compound & space group & system & method & result \\
\hline
Hf6CoGa2 & P-62m & neutral Hf vacancy, site 3g at 0.75 0 0.5, Hf-rich & DFT (r2SCAN) & E_f 3.1 eV \\
La₄Si₂O₇S₃ & I4₁/amd & Zr dopant on a La site (ZrLa), site 16h at 0 0.01 0.34 & r2SCAN with HSE06 band edges & PL FWHM (300 K, hole capture, initial charge 0) 0.56 eV \\